Calculated properties

Compound & System & Method & Remark & Result \\
\hline
W (110), bare & tetrakis(dimethylamido)hafnium adsorbed on a full inhibitor layer of 1,3-dimethylimidazol-2-ylidene (bound by IMe → C5H7N2* + ½ H2; 3.4 per nm²), 1.48 nm² supercell, gas pressure 10 Pa & transition-state theory on optB88-vdW//r2SCAN+rVV10 & not checked against measurements; with estimated vibrations & log10 of the equilibrium fractional coverage by the intact molecule at 250 °C, ignoring reactions -7.6 \\
gas-phase protolysis Ir(acac)(CO)2 + HCOOH → Ir(HCOO)(CO)2 + Hacac & Hacac: acetylacetone (enol), acac: acetylacetonate & PW6B95-D3(BJ)//ωB97X-D3(BJ) & the same calculation in ωB97M-V missed its lab check on activation energies; the saddle lies below the separated products; a lower saddle may exist & enthalpic barrier at 298 K from infinitely separated reactants along the singlet reaction path 35.6 kJ/mol \\